[r2SCAN meta-GGA] SnPtPdNi (space group P4/nmm): volume = 15.1 Å³ per atom
[r2SCAN meta-GGA] SnZnSi₄O₁₀ (space group P4/ncc): volume = 12.8 Å³ per atom
[r2SCAN meta-GGA] Pd₃NiGe₂ (space group Ibam): volume = 14.5 Å³ per atom
[r2SCAN meta-GGA] GaAgRhBa₂ (space group P4/nmm): volume = 32.4 Å³ per atom
[r2SCAN meta-GGA] AlPd₄Ti₃ (space group Pmma): volume = 15.2 Å³ per atom
[r2SCAN meta-GGA] Rh₂TiZr (space group P4/mmm): volume = 16.1 Å³ per atom
[r2SCAN meta-GGA] NpSc₃S₆ (space group P2₁/m): volume = 20.7 Å³ per atom
[r2SCAN meta-GGA] Zn₃NpP₃ (space group P6₃/mmc): volume = 19.6 Å³ per atom
[r2SCAN meta-GGA] Sc3CoGa3 (space group C2/m): volume = 18.3 Å³ per atom
[r2SCAN meta-GGA] Ni₄YP₃ (space group P4/mmm): volume = 13.1 Å³ per atom
[r2SCAN+rVV10] USc₃Na₄Te₈ (space group R3̄m): volume = 29.6 Å³ per atom
[r2SCAN+rVV10] Bi₂In₂La (space group Cmcm): volume = 29.5 Å³ per atom
[r2SCAN+rVV10] ZnRbIF₂ (space group Cmcm): volume = 25.9 Å³ per atom
[r2SCAN meta-GGA] Li2TaNbOs2Si2 (space group P-4m2): volume = 13.8 Å³ per atom
[r2SCAN meta-GGA] Ti6AgSn (space group P-6m2): volume = 17.7 Å³ per atom
[r2SCAN meta-GGA] Sn₃Gd₅ (space group P6₃/mcm): volume = 29.7 Å³ per atom